DFT results

Q: What does r2SCAN give for Sc4Au3Sn intermetallic (R-3m, rhombohedral)?
A: The 5p orbital population per Sn atom (occupied states) is 3.5 and the barycentre of the filled part of the Sn 5p band referenced to the Fermi energy is -2.58 eV.